## ordered Cs0.5Rb0.5GaS2 in C2, #5
revPBE+D3(BJ) results
calculated largest energy gap near the Fermi level: 3.029 eV
calculated electronic gap between occupied and empty levels: 3.029 eV

## B4 MgSe (10-10) surface, 14.6 Å film
RPBE+D3 results
ionization energy: 6.3 eV